Simulation summary

slab model of the tetragonal Hf0.5Zr0.5O2 (001) surface (P42/nmc, free-standing, 6 cation layers), indexed on a 3.6 × 3.6 × 5.2 Å cell, Hf and Zr in alternate planes, with 1 HF taken up on each face per 26 Å² cell / one-shot HSE06 on r2SCAN+rVV10 orbitals and geometries (remark: not checked against measurements; the film left that phase as it relaxed, and what it became depends on the search; sensitive to the arrangement of H; the k-mesh can miss a band edge) / mean IE of the two faces 8.76 eV / E_vac − E_CBM averaged over both faces 2.93 eV / theoretical band-gap energy (counting any surface states) 5.84 eV